We ran HSE06-D3//r²SCAN+rVV10 on Zr(NMe2)4 adsorbed on fluorinated monoclinic HfO2(-111), with 18.3 F per nm² (associative (non-dissociative) adsorption at 0.76 nm⁻²) (remark: not checked against measurements; the surface is metastable, as it has a lower form; a bond of the surface opens) and found that its E_ad (negative values indicate attraction to the surface) is -2.76 eV.

When TaCl5 adsorbed on Si(100)-(2×1) with one OH and one H per dimer, all OH on the same side of the row (associative (non-dissociative) adsorption at 0.85 nm⁻²) is calculated with rev-vdW-DF2//r²SCAN+rVV10 (remark: not checked against measurements), the E_ad (negative values indicate attraction to the surface) is -1.35 eV.

We ran ωB97M-V//r²SCAN+rVV10 on AlCl3 adsorbed on chlorinated α-Al2O3(0001), with 5.1 terminal Cl and 5.1 bridging OH per nm² (associative (non-dissociative) adsorption at 0.73 nm⁻²) (remark: not checked against measurements; counts from the monomer, though the vapour can be largely dimers) and found that its E_ad (negative values indicate attraction to the surface) is -0.77 eV.

When CO/Ir(111), clean surface (associative (non-dissociative) adsorption at 0.98 nm⁻²) is calculated with RPA@PBEsol//r²SCAN+rVV10, the E_ad (negative values indicate attraction to the surface) is -1.62 eV.

We ran rev-vdW-DF2 on SiMeCl3 adsorbed on bare Ru(0001) (associative (non-dissociative) adsorption at 0.99 nm⁻²) (remark: the same calculation in r2SCAN+rVV10 missed its lab check; at best metastable, as a reacted form is lower in r2SCAN+rVV10) and found that its E_ad (negative values indicate attraction to the surface) is -0.66 eV.

We ran ωB97M-V//r²SCAN+rVV10 on SiCl4 on β-Si3N4(0001) with surface coverages of 6.0 NH2/nm² and 6.0 NH/nm² (associative (non-dissociative) adsorption at 0.67 nm⁻²) (remark: not checked against measurements) and found that its E_ad (negative values indicate attraction to the surface) is -0.45 eV.

When Al(C2H5)2(EtCp) adsorbed on Al/Ir-terminated IrAl(110) is calculated with r²SCAN+rVV10//rev-vdW-DF2 (remark: the same calculation in rev-vdW-DF2 missed its lab check), the adsorption energy, with more negative values meaning stronger binding is -3.97 eV and the formation energy w.r.t. Al(s) + CH4(g) + H2(g) is 6.97 eV.

When InCl3/a-SiO2 with 4.1 surface OH groups per nm² (associative (non-dissociative) adsorption at 0.69 nm⁻²) is calculated with RPBE-D3//r²SCAN+rVV10 (remark: the same calculation in r2SCAN+rVV10 missed its lab check; one small patch, and a learned potential made the glass; counts from the monomer, though the vapour can be largely dimers; the surface is metastable, as it has a lower form), the E_ad (negative values indicate attraction to the surface) is -1.11 eV.